Within DFT-PBEsol, TiSnS4 [Pc, No. 7] (+1.2% (001) biaxial strain) is found to have an E_strained − E_unstrained of 1.228 meV/atom and a mean in-plane normal stress in the tension-positive convention of 1.073 GPa. SrRuO3 (SRO) [I4/mcm, No. 140] was studied in DFT-r2SCAN, where its cell length a equals 5.525 Å, its unit cell dimension c equals 7.986 Å, its density ρ equals 6.449 g/cc, its nearest-neighbor distance averaged over all atoms equals 2.102 Å, its minimum first-shell distance around Sr equals 2.564 Å and its maximum first-shell bond length around strontium equals 3.044 Å. In the lab, SrRuO3 (orthorhombic, Pnma) shows a density of 6.484 g/cm³.